| Crystal | Space group | System | Theory | Remark | Result |
|---|---|---|---|---|---|
| Sn4CuPt3Ba2 | P-4m2 | - | LDA | - | D(E) averaged from about 0.2 eV below to about 0.2 eV above EF 0.518 states/eV per atom |
| YPdAl5 | P4/mmm | -1% uniaxial strain along [100] | PBEsol | - | D(E) averaged from about 0.2 eV below to about 0.2 eV above EF 0.314 states/eV per atom; E(ε) − E(0) 1.022 meV per atom; uniaxial stress (+ tensile, − compressive) -1.814 GPa |
| HNiTe2 | Pmn21 | - | HSE12 | - | D(E) averaged from about 0.2 eV below to about 0.2 eV above EF 0.120 states/eV per atom |
| NiHfSr2O6 | P4/mmm | -0.75% (110) biaxial strain | r2SCAN | doubtful: the average over energy may be far from the value at the Fermi level itself, and can even change the other way | D(E) averaged from about 0.2 eV below to about 0.2 eV above EF 0.400 states/eV per atom |